DFT results

orthorhombic Zr3CuO in #63 was studied in r²SCAN, where its formation energy per atom equals -1.28 eV per atom.

Within r²SCAN, cubic Rh2ZrIn in #225 is found to have a formation energy per atom of -0.83 eV per atom.

Within r2SCAN+rVV10, hexagonal FrMgBr3 in #194 is found to have a formation energy per atom of -1.89 eV per atom.

tetragonal Sc12CuIn3 in #123 was studied in r²SCAN, where its formation energy per atom equals -0.25 eV per atom.